An O vacancy with added S (charge 0; 0.1 Å into the amorphous Al2O3 from the interface; nearest its centre are S at 0.0 Å, Zn at 2.2 Å and Zn at 2.3 Å) in a stack of amorphous Al2O3 on amorphous InGaZn4O7 was studied in PBEsol on HSE06 geometries (remark: atoms' shifts narrowly missed their lab check; one small model of the interface; includes a wider rearrangement of the stack), where its initial-state Ga 2p XPS shift produced by the defect at a single atomic site 3.3 Å from its center equals 0.00 eV, its initial-state O 1s XPS shift produced by the defect at a single atomic site 3.4 Å from its center equals 0.01 eV and its initial-state O 1s XPS shift produced by the defect at a single atomic site 3.6 Å from its center equals -0.09 eV.
Within ωB97M-V//ωB97X-D3(BJ), the gas-phase reaction of Rh(Me-amd)(CO) with SiH₂Cl₂ by oxidative addition to form Rh(Me-amd)(SiH₂Cl)Cl(CO) (Me-amd: N,N'-dimethylacetamidinate) (remark: this method missed its lab check on transition metals' reaction enthalpies) is found to have a reaction enthalpy ΔH_r (298 K) of -135.4 kJ/mol, a Gibbs free energy of reaction at 100 °C and 1 bar of -66.5 kJ/mol, a Gibbs free energy of reaction at 200 °C and 1 bar of -47.5 kJ/mol, a Gibbs free energy of reaction at 300 °C and 1 bar of -28.6 kJ/mol and a Gibbs free energy of reaction at 400 °C and 1 bar of -9.8 kJ/mol.
An added Ag atom in MoN [Pnma, no. 62] (N-site kick-out, with the displaced N kept in the cell) was studied in r2SCAN meta-GGA, where its Bader charge on Ag equals -0.51 e, its Ag magnetic moment equals 0 μB, its trace of the relaxation volume tensor equals 23.9 Å^3, its nearest Ag–Mo separation equals 2.43 Å and its nearest Ag–N separation equals 2.66 Å.
Within HSE06 hybrid DFT, an O vacancy with added 2 H near the interface of SiO2 on GaN(1-100) (0.7 Å into the amorphous SiO2 from interface 1) (remark: one site in one model; includes a wider rearrangement of the stack; not checked against measurements) is found to have a passivation reaction energy E_r (products minus reactants) using H₂ molecules as the reference, with the Fermi level halfway between the GaN band edges of -1.26 eV.
Within r2SCAN meta-GGA, an O atom (bonded to 2 Ga and 1 Zn; 2.34 Å from the defect) at an O vacancy (charge 0; the missing O was bonded to 3 Ga; nearest metals Ga at 1.2 Å, Ga at 1.7 Å, Ga at 2.6 Å, Ga at 3.1 Å and Ga at 3.1 Å) in Ga-Zn-O in the amorphous phase (Ga:Zn at. ratio 5:1) (remark: not checked against measurements; a learned potential made the glass; includes a lasting rearrangement of the glass; with the core hole its sign may differ) is found to have an initial-state contribution to the O 1s binding energy shift from the average over O atoms in the defect-free film of -0.19 eV and an O 1s binding energy shift without final-state effects, relative to the same atom in the absence of the defect of 0.00 eV.
Within r2SCAN meta-GGA, the 12 non-hydroxyl O atoms (those within 4 Å of the defect) at interstitial H (charge +1; as a hydroxyl; nearest metals Zn at 2.2 Å, Zn at 2.4 Å, Zn at 2.4 Å, Zn at 2.7 Å and In at 2.7 Å) in In-Zn-O in the amorphous phase (In:Zn at. ratio 1:5) (remark: not checked against measurements; a learned potential made the glass; includes a lasting rearrangement of the glass; without the cell's charged background, about 0.2 eV higher per unit of positive charge) is found to have an average defect-induced change in the initial-state O 1s binding energy of the same atoms of 0.26 eV.
the reaction Ru(CH2CHCHCH2)(PhEt)* → Ru(cyclo[C(CH2CH2)CHCHCHCHCH])(CH2CHCHCH2)* + H* on Ru(10-15) precovered with 11.8 H per nm² (1.69 nm² cell, PhEt: ethylbenzene) was studied in optB88-vdW//rev-vdW-DF2 (remark: the same calculation in rev-vdW-DF2 missed its lab check on clean surfaces' barriers), where its apparent activation barrier, referenced to the gas-phase reactant equals -1.59 eV.
Within vdW-DF2, MoF₆/Al(111), clean surface (associative (non-dissociative) adsorption at 0.91 nm⁻²) (remark: the same calculation in r2SCAN+rVV10 missed its lab check; at best metastable, as a reacted form is lower in r2SCAN+rVV10) is found to have an adsorption energy (negative if bound) of -3.71 eV.
One He atom in amorphous Ta3N5 was studied in PBE0-D3(BJ) on r2SCAN+rVV10 geometries (remark: not checked against measurements; a learned potential made the glass; in some cells counted from a lower form of the glass), where its median percolation barrier for diffusion through 5 glass cells, each measured from its deepest site equals 1.52 eV.
Within LC-ωPBE-D3(BJ)/SMD//B3LYP-D4 with no outer waters, the aqueous equilibrium [Zr(OH)4(H2O)2] + C6H6O3 ⇌ [Zr(C6H5O3)(OH)3(H2O)] + 2 H2O (ligand, in any protonation state: maltolate) (remark: not checked against measurements, and ωB97M-V/SMD's mean absolute error on binding constants is 9.3 log units) is found to have a base-10 logarithm of the equilibrium constant at 25 °C of 8.9.
the reaction MoOF4* + Si* → MoOF3* + SiF* on Mo(110) precovered with 10.7 Si per nm² (1.12 nm² cell) was studied in rev-vdW-DF2 (remark: this method missed its lab check on clean surfaces' barriers; an adsorbed state may be short-lived; a lower path, on which other bonds change too, may exist; the barrier may be too low, as DFT didn't follow the whole path; DFT didn't follow the whole path), where its transition-state energy relative to the separately adsorbed reactants equals 0.52 eV.
a free-standing (001) film of 6 cation layers cut from polar orthorhombic (Pca21) ZrO2 (polar axis c, 1×2 cell, with 2 × (OH⁻ added on the positive face and H⁺ added on the negative face), doped with 1 Ca for Zr and 1 O vacancy per 53 Å² cell, dopants in the outermost cation layer at the polarization's negative face) was studied in one-shot HSE06 on r2SCAN+rVV10 orbitals and geometries (remark: not checked against measurements; includes a lasting rearrangement of the host; sensitive to the arrangement of H; the k-mesh can miss a band edge), where its ionization potential (IP) on the positive-polarization side equals 7.32 eV, its ionization energy of the negative polar surface equals 7.31 eV, its EA (positive polar face) equals 2.22 eV, its E_ea (negatively polarised face) equals 2.20 eV and its calculated band gap (counting any surface states) equals 5.1 eV.